crystal; space group; case; theory; remark; net magnetization [μB/atom]; lab value
Sm-Cd compound SmCd; Pm-3m; (110) facet, 5.5-Å-thick slab; DFT-PBE; -; 3.16; -
MnFeCo; I4mm; -; DFT-PBEsol; -; 1.97; -
MnFe6; C2/m; -; DFT-PBEsol; doubtful; 0.91; -
nickel vanadium oxide NiV2O6; C2/m; 2D sheet, N = 2 layers; rev-vdW-DF2; -; 0.22; -
Co-Pd compound CoPd; C2/m; -; BLYP; -; 1.08; CoPd (Fm-3m): saturation moment per atom = 1.16 μB (extrapolated to 0 K and infinite field, magnetic induction)
strontium manganese oxide SrMnO3; P63/mmc; -; DFT-r2SCAN; not the ground state; 0.60; -
L12-ordered CoPd3(111) surface; -; 4.5-Å-thick slab; r²SCAN+rVV10; -; 0.80; -
TiAu2; I4/mmm; (110) surface, 7.2 Å film; DFT (LDA); -; 0.00; -
titanium gallium oxide TiGa3O6; R3; -; DFT-r2SCAN; -; 0.10; -
vanadium niobium oxide VNbO4; P-421m; -; DFT-PBEsol; -; 0.33; -
Pd-Ni compound PdNi; R-3m; (10-10) facet, 4.6-Å-thick slab; PW91; -; 0.54; -
CuFeOSe; P3m1; -; DFT-r2SCAN; not the ground state; 1.11; -
Zn2Ni2TiSiO8; Imm2; -; DFT-PBE; -; 0.29; -
Cr2AsPS8; -; 2D sheet; DFT-PBE; -; 0.50; -
VCrO2Cl2; Pmm2; 2D sheet, N = 2 layers; PBEsol+U; -; 0.83; -
NiO; Fm-3m; -; DFT-PBEsol; doubtful; 0.54; -
V-Au compound VAu4; I4/m; (110) facet, 9.2-Å-thick slab; DFT-PBE; -; 0.49; -
Ni3Fe; -; (111) film, about 8 Å thick, with Pd for the outermost Ni; DFT-PBE; -; 1.07; -
GdInN2; R-3m; -; DFT-PBE; -; 1.75; -
Ru-Fe-Ni compound RuFe2Ni; P4/mmm; (110) facet, 4.2-Å-thick slab; DFT-PBEsol; -; 1.92; -
beta-Co(111) surface; -; 6.0-Å-thick slab; DFT (LDA); -; 1.65; -
rubidium iron arsenide RbFe2As2; I4/mmm; (101) facet, 10.7-Å-thick slab; DFT-PBEsol; doubtful; 0.35; -
Mn-Au compound MnAu2; I4/mmm; (001) facet, 17.4-Å-thick slab; optB86b-vdW; -; 1.37; -
cobalt silicide Co3Si2; P-6m2; (11-20) facet, 5.6-Å-thick slab; DFT (LDA); -; 0.26; -
titanium vanadium oxide TiVO4; P-421m; (100) facet, 6.8-Å-thick slab; DFT-PBEsol; -; 0.16; -
Ta-Co-W-Mo compound Ta3Co2WMo3; R3; -; DFT-PBE; -; 0.36; -
fcc Fe(110) surface; Fm-3m; 7.4-Å-thick slab; DFT-PBE; -; 1.96; -
SbVTe3Se; -; 2D sheet; DFT-PBEsol; -; 0.16; -
Ni; -; (111)-oriented film, roughly 10 Å in thickness, outermost Ni sites occupied by Au; DFT (LDA); -; 0.34; -
copper zinc oxide CuZnO2; -; (110)-oriented film, ~8 Å thick ({110} of the parent tetragonal lattice), outermost Cu replaced by Pb; DFT-r2SCAN; -; 0.12; -
Fe-Co-Ni compound Fe2CoNi; P4/mmm; -; revPBE; -; 1.99; -
Eu3Zn6As4P2; C2/m; -; PBE+D3(BJ)+U; -; 1.40; -